First-principles data

Task: estimate the r2SCAN+rVV10 result for one H2O molecule in P-doped silica glass (PSG, atomic P/Si = 1/8, Si<sub>32</sub>P<sub>4</sub>O<sub>74</sub> supercell) (transition state with closest guest–host pair H···O at 1.56 Å, in one cell's bottleneck, bounded by a ring of 8 Si plus 8 O and centred 1.46 Å from the nearest atom of the glass without the guest) (remark: the glass is a bond-switching model; a lower path may be missing).
Answer: harmonic vibrational frequency of the guest's 7th highest mode with the glass atoms frozen 520 cm^-1 and harmonic vibrational frequency of the guest's 8th highest mode with the glass atoms frozen 390 cm^-1

Task: estimate the HSE06-D3(BJ)//r2SCAN+rVV10 result for H2 adsorbed on non-crystalline Si<sub>3</sub>N<sub>4</sub> with 4.3 NH<sub>2</sub> and 4.3 NH groups per square nanometre and MoF<sub>5</sub> grafted onto N by reaction of MoF<sub>6</sub> with a surface N-H group (HF released) (1.16 nm² supercell) (remark: not checked against measurements; one patch of a glass that a learned potential made; the precursor's own reaction is doubtful; the slab has a lower form).
Answer: E<sub>ads</sub> of the molecule (negative = bound) -0.10 eV

Q: What does r²SCAN give for a Zn atom (bonded to 4 O; 3.16 Å from the defect) at an O vacancy (charge +2; the missing O was bonded to 1 Ga and 2 Zn; nearest metals Zn at 1.9 Å, Zn at 2.1 Å, Ga at 2.6 Å, Ga at 3.1 Å and Zn at 3.2 Å) in amorphous InGaZnO_x (In/Ga/Zn molar ratio 1/1/2) (remark: such values missed their lab check; a learned potential made the glass)?
A: The zinc-67 quadrupolar coupling C_Q is -26.2 MHz and the quadrupole asymmetry parameter η is 0.29.

Q: What does r2SCAN+rVV10 give for a single Ru adatom on one-layer WSe<sub>2</sub>?
A: The adatom–Se bond length (shortest) at the most stable site is 2.36 angstrom, the h<sub>ad</sub> at the global-minimum site (zero at the clean surface's outermost atom) is 1.22 angstrom, the Bader partial charge at the energetically preferred site is 0.19 e and the adatom spin moment magnitude (Hirshfeld) at the preferred adsorption site is 1.45 Bohr magnetons.

Task: estimate the rev-vdW-DF2//r2SCAN+rVV10 result for CO on the 2×1 reconstructed Si(100) surface terminated by one F per dimer atom (undissociated, 0.85 molecules/nm²) (remark: not checked against measurements; at best metastable, as a reacted form is lower in r2SCAN+rVV10).
Answer: ΔE<sub>ads</sub> (negative means binding) -0.21 eV

Q: What does ωB97M-V//ωB97X-D3(BJ) give for the gas-phase dissociation SiMe2(NH2)⁺ → SiMe2⁺ + NH2 (remark: not checked against measurements)?
A: The dissociation energy (T = 0 K) is 5.53 eV.

Q: What does rev-vdW-DF2 give for the reaction EtCpH* → (EtCp)* + H* on Si-terminated CoSi2(111) (EtCpH: 1-ethylcyclopentadiene) (remark: not checked against measurements)?
A: The reaction energy with each species adsorbed separately is 0.03 eV.

Q: What does LC-ωPBE-D3(BJ)/SMD//B3LYP-D4 give for the aqueous-phase H<sub>2</sub>O<sub>2</sub> oxidation of the Si(OH)<sub>3</sub>-SiH<sub>3</sub> cluster model of Si at its Si-Si bond (stepwise oxidation mechanism, 2 additional explicit waters, etchant concentration 1 mol/L) (remark: this method missed its lab check)?
A: The maximum Gibbs energy rise from the reactants or any minimum to a later transition state at 25 °C is 113.5 kJ mol⁻¹ and the lg(k/s⁻¹) per bond from Eyring theory at 25 °C and c(etchant) = 1 mol/L is -7.1.